With r²SCAN, we obtain for Fe on the Ni site in Ir2CoNiAl4 (P4/mmm, #123) (1-in-4 replacement) a length of lattice vector a of 4.169 Å, a c lattice constant of 5.837 Å, an average distance from the impurity site to the 8 nearest atoms of 2.517 Å and an atomic volume change ΔΩ/Ω0 of -0.287 %.
Calculations on Cd on the Sc site in ScCu2InO4 (C2/m, #12) (1-in-4 replacement) with HSE06 yield a calculated maximum bandgap in the neighbourhood of the Fermi energy of 1.666 eV, a calculated E_gap (HOMO-LUMO) of 0.115 eV, a net spin magnetization integrated over the cell of 1 μ_B and a largest local spin magnetic moment μ_spin of 0.379 μ_B.
With r²SCAN, we obtain for Cr substituting for Sn in Ag2CdSnSSe3 (Cm) (1 in 4) a length of lattice vector a of 8.300 Å, a cell parameter along the b axis of 8.406 Å, a c lattice constant of 7.340 Å, an average distance from the impurity site to the 4 nearest atoms of 2.321 Å and an atomic volume change ΔΩ/Ω0 of -2.176 %.
Calculations on a neutral Ir vacancy in CaMg4Ir (Pmma, #51) (24-atom supercell) with r²SCAN+rVV10 yield a DOS within ~0.4 eV of EF of 0.509 states/eV per atom.
Calculations on a Ti2Ru4PtAl3(11-20) slab (R3m, #160) (8.5 Å thick) with PBEsol yield a WF of 4.76 eV.
With r²SCAN, we obtain for a neutral interstitial H atom in Ba6Os2N6O (R-3, #148) (30-atom supercell) a DOS within ~0.4 eV of EF of 0.303 states/eV per atom, a spin polarization around the Fermi energy of 70.38 %, a net spin magnetization integrated over the cell of 5 μ_B and a largest local spin magnetic moment μ_spin of 0.467 μ_B.
Calculations on SrP3 (C2/m) with DD-RSH-CAM yield a calculated maximum bandgap in the neighbourhood of the Fermi energy of 0.977 eV and a calculated E_gap (HOMO-LUMO) of 0.977 eV.
With r²SCAN, we obtain for a neutral K vacancy in K4AgAuP2 (C2/m, #12) (32-atom supercell) a net spin magnetization integrated over the cell of 1 μ_B and a largest local spin magnetic moment μ_spin of 0.086 μ_B.
With r²SCAN, we obtain for an In2AlNP2(010) slab (Imm2, #44) (5.9 Å thick) a surface energy of 0.99 J/m².
Calculations on a neutral Zr self-interstitial in ZrTiCSe (P-6m2, #187) (32-atom supercell) with r²SCAN yield a DOS within ~0.4 eV of EF of 0.400 states/eV per atom.
Calculations on HfNbN (P4/nmm, #129) with SG4 yield a cell volume per atom of 13.7 Å³ per atom.
With PBEsol, we obtain for Ag on the Cu site in RbK3Cu2As2 (Pm, #6) (1-in-8 replacement) a substitution energy of -0.20 eV.
Calculations on a Cd3HgS3Se(010) slab (Cm, #8) (4.2 Å thick) with r²SCAN+D4 yield a calculated band gap Eg of 2.40 eV.
With PET-OMAD-S (machine-learned potential), we obtain for a neutral S vacancy (next to 6 Sr) in Sr2YS3 (P-3m1, #164) (24-atom simulation cell, with respect to the elemental phases) a ΔEf of 4.73 eV.
Calculations on a thin (001)-oriented layer of CaMgF4 (ca. 8 Å thick, in the ordered crystal's own setting, outermost F sites occupied by Br) with LDA yield an ionization potential of 7.24 eV.
With r²SCAN, we obtain for Ca3Mn2O7 (Cmc21, #36) (remark: not the ground state) a largest local spin magnetic moment μ_spin of 2.584 μ_B.